Computed values

When electron-impact cracking of ZrF$_4$(PH$_3$) gas to ZrF$_4$⁺ + PH$_3$ + 2e⁻ is calculated with ωB97M-V//ωB97X-D3(BJ) (remark: not checked against measurements), the 0 K thermochemical threshold energy is 14.16 eV. We ran CCSD(T)//ωB97X-D3(BJ) on the ionizing collision of an electron with a free BiBr$_2$ molecule producing BiBr + Br⁺ + 2e (remark: not checked against measurements) and found that its 0 K thermochemical threshold energy is 13.83 eV. We ran PBE0-D3(BJ)//ωB97X-D3(BJ) on the gas-phase DI channel e⁻ + TaH$_3$ → 2e⁻ + TaH$_2$⁺ + H (remark: not checked against measurements) and found that its 0 K thermochemical threshold energy is 10.52 eV. When the gas-phase dissociative ionization e⁻ + GeCl3(OH) → GeCl2(OH) + Cl⁺ + 2 e⁻ is calculated with PBE0-D3(BJ)//ωB97X-D3(BJ) (remark: not checked against measurements), the 0 K thermochemical threshold energy is 16.78 eV.